Simulation summary

Task: estimate the r²SCAN result for monoclinic InPaO4 [P2/c].
Answer: computed least direct gap 3.60 eV

Task: estimate the r²SCAN result for the (100) orthorhombic La3NTe3 surface [Pnma].
Answer: surface energy 0.2 J/m²

Q: What does r²SCAN give for the (10-1) monoclinic Mo3Ni20B6 surface [C2/m] (NM calculation)?
A: The surface energy is 2.5 J/m².

Task: estimate the r²SCAN result for Sr2NiO4 [Pnma].
Answer: volume 15 Å³ per atom

Task: estimate the r2SCAN+rVV10 result for monoclinic AuP5O13 [Pc].
Answer: magnetic moment 0.0 μB per atom

Q: What does r²SCAN give for cubic CaZnGa4O8 [F-43m]?
A: The density is 5.48 g/cm³, the energy above competing phases is 58 meV/atom and the cohesive energy is 4.83 eV/atom.

Task: estimate the r²SCAN result for triclinic Cd2CoMnSi2O10 [P-1].
Answer: volume 11 Å³ per atom

Task: estimate the r²SCAN result for orthorhombic Sc3ZrP4 [Cmmm].
Answer: density 3.89 g/cm³, energy above competing phases -1 meV/atom, cohesive energy 5.59 eV/atom and states at Fermi level 0.21 per eV per atom

Q: What does HSE give for orthorhombic Al2Te2Se [Cmc21]?
A: The computed least direct gap is 1.63 eV and the computed band gap with spin-orbit coupling is 1.55 eV.

Task: estimate the r²SCAN result for the (103) monoclinic NaLi5Ni6Sn6 surface [P21/m] (NM calculation).
Answer: surface energy 0.8 J/m²

Q: What does HSE give for orthorhombic La2BeO4 [Pnma]?
A: The magnetic moment is 0.0 μB per atom.

Q: What does r²SCAN give for Ba5Ge2Te2 [Cmce]?
A: The volume is 39 Å³ per atom.

Q: What does HSEsol give for Al2HfO5 [Cmcm]?
A: The static dielectric constant is 34.

Q: What does HSE give for monoclinic Al2GeO5 [C2/c]?
A: The computed least direct gap is 6.28 eV, the computed band gap with spin-orbit coupling is 6.26 eV, the density is 4.78 g/cm³ and the energy above competing phases is 33 meV/atom.

Task: estimate the r²SCAN result for orthorhombic ZrNb2C2 [Immm].
Answer: formation energy -0.7 eV per atom

Task: estimate the r²SCAN result for the (110) surface of Ir2Cu2Zn3 [Ibam].
Answer: work function 4.0 eV

Task: estimate the G₀W₀@r2SCAN (with r2SCAN's spin-orbit coupling added) result for orthorhombic Sr2CaSn2O7 [Cmc21].
Answer: computed least direct gap by G0W0 with spin-orbit coupling 5.25 eV and computed excess of the least direct gap over the band gap by G0W0 with spin-orbit coupling 0.25 eV

Task: estimate the r²SCAN result for orthorhombic Ni3PdB2 [Fmm2].
Answer: shear modulus 80 GPa and Young's modulus 217 GPa

Q: What does r²SCAN give for the (10-11) rhombohedral MgNi7Ge4O16 surface [R-3m]?
A: The surface energy is 1.8 J/m².

Q: What does r2SCAN+rVV10 give for BeAu2O4 [I41/a]?
A: The density is 9.62 g/cm³, the energy above competing phases is 98 meV/atom and the cohesive energy is 4.17 eV/atom.

Q: What does r²SCAN give for orthorhombic LaSc4GeN3 [Cmcm]?
A: The volume is 16 Å³ per atom.

Task: estimate the r2SCAN+rVV10 result for Sr4LaAsSe4 [I4/mmm].
Answer: formation energy -2.3 eV per atom

Task: estimate the r2SCAN+rVV10 result for monoclinic GdSc22AlTe12S24 [Pm].
Answer: shear modulus 33 GPa and Young's modulus 82 GPa

Q: What does HSE give for rhombohedral Gd2VO2Se2 [R-3m]?
A: The computed band gap is 2.7 eV.

Q: What does HSE give for orthorhombic Mg2ZnO3 [Cmcm]?
A: The computed least direct gap is 5.27 eV.

Q: What does r2SCAN+rVV10 give for Rb7LiHf22Te48 [P1]?
A: The formation energy is -1.0 eV per atom.

Task: estimate the r²SCAN result for cubic NiTi4S8 [F-43m].
Answer: magnetic moment 0.0 μB per atom

Q: What does r²SCAN give for orthorhombic tantalum monoboride [Cmcm]?
A: The computed band gap is 0.0 eV.
Experimentally, TaB (Cmcm) has a band gap of 0 eV (a metal, no gap).

Task: estimate the r²SCAN result for hexagonal Mn2Co5Ir9 [P-6m2].
Answer: formation energy 0.0 eV per atom

Q: What does r2SCAN+rVV10 give for the (0001) rhombohedral Bi2ZnF12 surface [R-3]?
A: The surface energy is 0.1 J/m².

Task: estimate the r²SCAN result for a helium interstitial in triclinic Nb4WO13 [P1].
Answer: binding energy of one added He atom -0.44 eV, volume that one added He atom takes up 1.0 Å³ and change of the cell's net moment with one He atom added 0.00 μB

Task: estimate the GGA-PBEsol result for hexagonal La3Mg3Ni2Ga [P-62m].
Answer: density 5.63 g/cm³ and states at Fermi level 0.56 per eV per atom